Computed values

SevenNet-0 (machine-learned potential) run on ordered Ge₀.₄₃₇₅Si₀.₅₆₂₅ (P3m1, #156), Al_Si (site 4 of 9), substitution level 1/27 finished: energy of substitution = 0.2 eV
PBEsol run on Sb2S3, Sn substituting for Sb (3-fold site) in a sheet, 1 in 12 finished: energy of substitution = 0.2 eV